Computed values

compound; system; method; remark; stable defect charge at EF − EV = 0, with EV that of a-InGaZnO4 [e]; q(EF = E_CBM), a-InGaZnO4 [e]
N on O's site with added H near the interface of amorphous SiO2 on amorphous InGaZnO4 (model 2); 1.5 Å into the amorphous InGaZnO4 from interface 1; HISS; "one site in one model; shallow levels aren't counted; the passivant doesn't stay bonded at the defect; a nearby site is lower; a lower state of another sort isn't counted; includes a wider rearrangement of the stack; its depth differs with its charge"; 4; 0.00